First-principles data

1. rock-salt ZnO, lithium dopant on a zinc site, site fraction 1/16: LAK (remark: doubtful: it includes the strain energy of another functional's geometry) energy of substitution 0.10 eV
2. ScCu2InO4 [P-3m1], Sn substituting for In, under -1% of biaxial strain in the (0001) plane, 1 in 4: PBE (remark: doubtful: it includes the strain energy of another functional's geometry) energy of substitution 0.56 eV
3. SnGe₉Si₂ [P3m1, trigonal], antimony dopant on a tin site, site fraction 1/4: WC (remark: doubtful: it includes the strain energy of another functional's geometry) energy of substitution 0.42 eV
4. ThGeTe [I4/mmm], Cl substituting for Te, 1 in 10: PBEsol energy of substitution -0.71 eV